DFT results

transition-state theory on optB88-vdW//r²SCAN+rVV10 predicts that the reaction [C4H10N]* + HfCp(NMe2)3 → NMe2* + [C4H10N]Hf(C5H5)(NMe2)2 (HfCp(NMe2)3 = (cyclopentadienyl)tris(dimethylamido)hafnium) at a full inhibitor layer of butylamine (bound by BuNH2 + OH* → C4H10N* + H2O; 4.2 per nm²), less one molecule per cell, on amorphous HfO2 surface with an OH density of 6.7 nm⁻² (1.19 nm² slab cell, gas phase at 10 Pa) (remark: not checked against measurements; from a constrained structure, not a true saddle; in the adsorbed product the ligand only bridges to the surface; one patch of a glass that a learned potential made; the constraint may raise the top; with estimated vibrations) has a base-10 logarithm of the per-site net rate in s⁻¹ at 150 °C, assuming no competing reactions of -11.0, a base-10 logarithm of the per-site net rate in s⁻¹ at 250 °C, assuming no competing reactions of -10.2 and a base-10 logarithm of the per-site net rate in s⁻¹ at 350 °C, assuming no competing reactions of -9.7.
LAK on r²SCAN geometries gives an O atom (bonded to 2 Ga and 1 Zn; 3.86 Å from the defect) at interstitial H (charge +1; as a hydroxyl; nearest metals Zn at 2.4 Å, Zn at 2.5 Å, Zn at 2.5 Å, In at 2.7 Å and Ga at 2.9 Å) in amorphous-phase InGaZnO4 (remark: such values missed their lab check; a learned potential made the glass) an oxygen-17 quadrupolar coupling C_Q of 4.54 MHz.